Within DFT (r2SCAN), Y2Sc4InGaC2 (I4/mmm, tetragonal) is found to have an energy of mixing ΔE_mix (reference states: YSc2InC and YSc2GaC, both in space group P4/mmm) of 3.416 meV atom⁻¹, an isotropic Poisson ratio (VRH) of 0.172, an isotropic aggregate V_P of 6.597 km/s, a transverse sound velocity v_t of the polycrystalline aggregate of 4.151 km/s and a Debye temperature from elastic wave velocities of 501.2 K.